Calculated properties

At the DFT (r2SCAN) level, NASICON-type AgSn<sub>2</sub>P<sub>3</sub>O<sub>12</sub> (remark: has imaginary modes) shows a wavenumber of the most imaginary phonon mode of -68 cm-1, a largest phonon frequency in the Brillouin zone of 1261 cm-1 and a zone-center wavenumber ν<sub>LO</sub> of the highest longitudinal mode of 1261 cm-1. According to DFT (r2SCAN), SnTiMg<sub>2</sub>O<sub>6</sub> (space group R3) has a high-frequency dielectric constant of 4.29, a vibrational part of the static dielectric constant of 12.7, an index of refraction of 2.07, a refractive index anisotropy (Δn) of 0.021, a reflectivity below the band gap of 0.122 and an α<sub>e</sub> of 13.3 Å³ per formula unit. According to DFT (r2SCAN), IrGaSe<sub>3</sub> (space group Pnma) has a highest LO frequency of the IR-active modes of 290 cm-1. According to r²SCAN + spin-orbit coupling, holes in AlHg<sub>2</sub>AgS<sub>4</sub> (space group I-42m) (remark: The undoped crystal's own electrons and holes change the coefficient by 10 μV/K or more up to 10¹⁹ per cm³ at 900 K, and the second set's often at heavier doping and lower temperature too. Those values, of which some even have their sign reversed, hang on the gap, and on giving electrons and holes the same relaxation time. r2SCAN usually makes a gap too narrow. HSE06 gives these bands a gap of 1.55 eV) has a thermopower S with 1e+18 carriers/cm³ at 600 K of 774 μV K⁻¹, a thermopower S with 1e+19 carriers/cm³ at 600 K of 582 μV K⁻¹, a thermopower S with 1e+20 carriers/cm³ at 600 K of 384 μV K⁻¹ and a thermopower S with 1e+21 carriers/cm³ at 600 K of 189 μV K⁻¹.